DFT results

Ag8AuCu3 in #12
functional: MACE-MPA-0 (machine-learned potential)
remark: doubtful: the cell and its end members may not have kept one structure
mixing enthalpy with respect to Immm AuAg2 and Immm CuAg2: 19.25 meV/atom